Computed values

At the BEEF-vdW level, the (101) surface of ZrCo2Ni4 in I4/mmm (7.3 Å film) shows an E_vac − E_F of 5.0 eV.

According to DFT-PBEsol, Ti5Zn4Al in P4/mmm has a cell parameter a of 2.799 angstrom, a c lattice constant of 19.15 angstrom, a ρ_calc of 5.842 g/cm^3, a mean nearest-neighbour (NN) spacing of 2.749 angstrom and a shortest nearest-neighbor distance of 2.740 angstrom.